revPBE run on Ta₃AlC₂ [P6₃/mmc, no. 194] finished: density of states within about 0.4 eV of the Fermi level = 0.202 states/eV per atom
PBEsol run on V₅MoN₆ [P6̄m2, no. 187], at the lattice parameters of Nb₅MoN₆ finished: density of states within about 0.4 eV of the Fermi level = 0.359 states/eV per atom
PBE run on Hg₄Sn₂S₅Te [P3m1, no. 156] finished: density of states within about 0.4 eV of the Fermi level = 0.264 states/eV per atom
PBE run on Ti₄Nb₄Si₅Ge₃ [Pm, no. 6], under uniaxial strain of -1.5% in the [100] direction finished: density of states within about 0.4 eV of the Fermi level = 0.547 states/eV per atom
PBE+D3(BJ)-ATM+SOC run on HfZrVN3 [P3m1] (remark: doubtful) finished: density of states within about 0.4 eV of the Fermi level = 0.512 states/eV per atom
GFN1-xTB (tight binding) run on TiMo₂SnS₈ [C2/m, no. 12], under uniaxial strain of +2.25% in the [100] direction (remark: doubtful: it relaxed to a cell whose proportions differ from the given one's by over 8%) finished: density of states within about 0.4 eV of the Fermi level = 0.696 states/eV per atom, energy relative to the unstrained cell = 1.900 meV/atom, uniaxial stress, positive in tension = 1.096 GPa
PBEsol run on YFe₂ [P6₃/mmc, no. 194], (0001) in-plane biaxial strain of +2.25%, no out-of-plane cell relaxation finished: density of states within about 0.4 eV of the Fermi level = 1.059 states/eV per atom, spin polarisation near the Fermi level = -21.53 %, largest spin moment on one atom = 1.903 μB, energy relative to the unstrained cell = 10.97 meV/atom, mean in-plane stress, positive in tension = 4.533 GPa [lab value: unstrained YFe2 (cubic, Fd-3m): ordered moment = 1.77 μB (for Fe, from net magnetization and neutron Y moment)]
r²SCAN run on Ba₃Ru₂S₇ [C2/m, no. 12], at 1 gigapascals finished: density of states within about 0.4 eV of the Fermi level = 0.695 states/eV per atom
PBEsol run on Pt₅Pd₂NiSi₈ [Pm, no. 6], under uniaxial strain of -1.2% in the [010] direction finished: density of states within about 0.4 eV of the Fermi level = 0.283 states/eV per atom
PBEsol run on WCr₃O₈ [Cmmm, no. 65], (001) in-plane biaxial strain of -1.6% finished: density of states within about 0.4 eV of the Fermi level = 0.289 states/eV per atom, spin polarisation near the Fermi level = 71.83 %, largest spin moment on one atom = 2.496 μB, mean in-plane stress, positive in tension = -6.589 GPa
LDA run on Ti₂NbCo₈Cu [Pmm2, no. 25], (001) in-plane biaxial strain of +1% finished: density of states within about 0.4 eV of the Fermi level = 1.381 states/eV per atom
PBE+D3(BJ) run on NbWS₄ [P3̄m1, no. 164], (0001) in-plane biaxial strain of -0.75% (remark: doubtful) finished: density of states within about 0.4 eV of the Fermi level = 0.349 states/eV per atom
PBE+D3(BJ) run on TaW₃S₄Se₄ [P3m1, no. 156], shear strain of +3.6% between the [11̄00] and [112̄0] directions finished: density of states within about 0.4 eV of the Fermi level = 0.196 states/eV per atom, energy relative to the unstrained cell = 6.287 meV/atom, shear stress = 2.984 GPa
PBEsol run on MoGa₂ [P6₃/mmc, no. 194] finished: density of states within about 0.4 eV of the Fermi level = 0.639 states/eV per atom
r²SCAN run on FeNi3S8 [R-3] finished: density of states within about 0.4 eV of the Fermi level = 0.662 states/eV per atom
optB88-vdW run on TlTi₅S₈ [C2/m, no. 12], (001) in-plane biaxial strain of +2.4% finished: density of states within about 0.4 eV of the Fermi level = 0.685 states/eV per atom